migration of Ti along a Σ3 [1-10](111) symmetric tilt grain boundary in fcc-Cu by r²SCAN (remark: this method missed its lab check) -> segregation energy from its most stable site in bulk Cu (negative if bound) 0.02 eV